| compound | space group | system | measured | method | remark | WF [eV] |
|---|---|---|---|---|---|---|
| NiSi | Pmmn | (001) surface, 9.4 Å film | NiSi (Pnma): work function = 4.82 eV | PBEsol | - | 4.57 |
| hexagonal MgSc2N | P63/mmc, no. 194 | (10-10) facet, 13.9 Å thin film | - | v2-sregTM | - | 3.30 |
| W2IrRh | I4/mmm | (100) surface, 3.9 Å film | - | rMS-RPBEl | - | 4.38 |
| orthorhombic Si3C | Cmcm, no. 63 | (001) facet, 10.0 Å thin film | - | MS-PBEl | - | 4.57 |
| hexagonal TiAuAl | P-6m2, no. 187 | (11-20) facet, 10.9 Å thin film | - | HSE06 | - | 4.59 |
| Mo2O3 | - | (10-11) slab, thickness ≈ 10 Å | - | HSE06 | - | 3.81 |
| MnNi4Ge | - | (100) slab, approximately 11 Å thick, indexed in the unit cell of the ordered structure | - | HSE06 | doubtful | 3.97 |
| Ti5GaSb2 | I4/mcm | (101) surface, 4.6 Å film | - | PBEsol | - | 4.05 |
| tetragonal In3Te | P4/mmm, no. 123 | (110) facet, 13.9 Å thin film | - | HSE06 | - | 4.05 |
| In8Sn3 | C2/m | (110) surface, 13.0 Å film | - | r2SCAN | - | 4.03 |
| orthorhombic ordered Ni2Ge0.5Si0.5 | Pmn21, no. 31 | (100) facet, 7.5 Å thin film | - | PBEsol | - | 5.01 |
| YMnAu4 | - | (110) slab, thickness ≈ 8 Å, Pd substituted for the outermost Au | - | HSE06 | - | 3.78 |
| L12 TiAl3 | - | (111) facet, 4.6 Å thin film | - | PBEsol | - | 4.44 |
| Ga2Sn2Bi | I4/mmm | (101) surface, 7.5 Å film | - | PBEsol | - | 3.95 |
| ZrPd2In | P4/mmm | (110) surface, 9.6 Å film | - | r2SCAN | - | 4.08 |
| tetragonal Pt2Ni3 | I4/mmm, no. 139 | (110) facet, 3.8 Å thin film | - | PBEsol | - | 5.51 |
| ZrCoPt2 | - | (100) slab, thickness ≈ 8 Å, indexed as {110} in the underlying tetragonal cell | - | BEEF-vdW | - | 4.53 |
| tetragonal FeCo4 | I4/m, no. 87 | (110) facet, 8.8 Å thin film | - | PBEsol | - | 4.62 |
| HfRhPtIn | - | (100) slab, thickness ≈ 8 Å, Ga substituted for the outermost In | - | PBEsol | - | 4.36 |
| tetragonal BaPd2InGe | P4/nmm, no. 129 | (100) facet, 4.5 Å thin film | - | r2SCAN | - | 3.07 |
| cubic Se | Pm-3m, no. 221 | (111) facet, 6.4 Å thin film | Se (phase not stated): work function = 5.9 eV (clean surface in vacuum) | LDA | - | 5.11 |
| monoclinic Ni4ZnAl | C2/m, no. 12 | (100) facet, 3.8 Å thin film | - | HSE06 | - | 4.15 |
| Sc2RuIr | - | (110) slab, thickness ≈ 9 Å | - | PBEsol | - | 4.21 |
| hexagonal Au5Al | P-62m, no. 189 | (10-10) facet, 8.6 Å thin film | - | HSE12s | doubtful: the k-mesh, or the interpolation on it, may be too coarse | 4.89 |
| V3W5 | P4/mmm | (110) surface, 6.5 Å film | - | r2SCAN | - | 4.90 |
| monoclinic CrRh2Te4 | C2/m, no. 12 | (001) facet, 11.8 Å thin film | - | HISS | - | 5.07 |
| Pd5Zn4Al | P4/mmm | (110) surface, 8.8 Å film | - | r2SCAN+SOC | - | 4.75 |
| MgPd3Cu2 | P-3m1 | (10-10) surface, 14.7 Å film | - | r2SCAN-L | - | 4.54 |
| orthorhombic Pt3Sb2 | Ibam, no. 72 | (110) facet, 11.1 Å thin film | - | rev-vdW-DF2 | - | 4.66 |
| CrIrAl2 | Fm-3m | (110) surface, 6.4 Å film | - | HSE06 | - | 4.81 |
| orthorhombic Ti3In | Pmmn, no. 59 | (001) facet, 10.5 Å thin film | - | MS-PBEl | - | 3.97 |
| trigonal Zr3C2N | P-3m1, no. 164 | (10-10) facet, 5.7 Å thin film | - | r2SCAN | - | 4.05 |